Computed values

Crystal & Symmetry & Case & Theory & Result \\
\hline
YNiBi$_{0.257}$Sb$_{0.743}$ & No. 216 & random-alloy phase & r2SCAN meta-GGA & mean nearest neighbour distances (Ni–Sb) 2.74 Å; mean nearest neighbour distances (Ni–Bi) 2.80 Å \\
Zn$_{0.5}$Mg$_{0.5}$WO$_4$ & No. 13 & random-alloy phase & r2SCAN meta-GGA & mean nearest neighbour distances (Mg–O) 2.09 Å; mean nearest neighbour distances (Zn–O) 2.11 Å \\
V$_{0.5}$Ti$_{1.5}$GaC & No. 194 & random-alloy phase & r2SCAN meta-GGA & mean nearest neighbour distances (Ti–C) 2.10 Å; mean nearest neighbour distances (V–C) 2.03 Å \\
ZrN$_{0.767}$C$_{0.233}$ & No. 225 & random-alloy phase & r2SCAN meta-GGA & mean nearest neighbour distances (Zr–C) 2.30 Å; mean nearest neighbour distances (Zr–N) 2.31 Å \\
Mo$_{0.048}$Zr$_{0.952}$S$_2$ & No. 164 & random-alloy phase & r2SCAN+rVV10 & mean nearest neighbour distances (Zr–S) 2.56 Å; mean nearest neighbour distances (Mo–S) 2.48 Å \\
CdTe$_{0.625}$Se$_{0.375}$ & No. 186 & random-alloy phase & r2SCAN+rVV10 & mean nearest neighbour distances (Cd–Se) 2.67 Å; mean nearest neighbour distances (Cd–Te) 2.81 Å \\
Sb0.75Bi0.25 & R-3m & random alloy & r2SCAN+rVV10 & mean nearest neighbour distances (Sb–Sb) 2.92 Å; mean nearest neighbour distances (Sb–Bi) 3.00 Å; mean nearest neighbour distances (Bi–Bi) 3.06 Å \\
Cu$_2$CdSiSe$_{0.417}$S$_{3.583}$ & No. 31 & random-alloy phase & r2SCAN meta-GGA & mean nearest neighbour distances (Cu–Se) 2.43 Å; mean nearest neighbour distances (Cu–S) 2.30 Å; mean nearest neighbour distances (Cd–Se) 2.63 Å; mean nearest neighbour distances (Cd–S) 2.55 Å; mean nearest neighbour distances (Si–Se) 2.28 Å; mean nearest neighbour distances (Si–S) 2.15 Å \\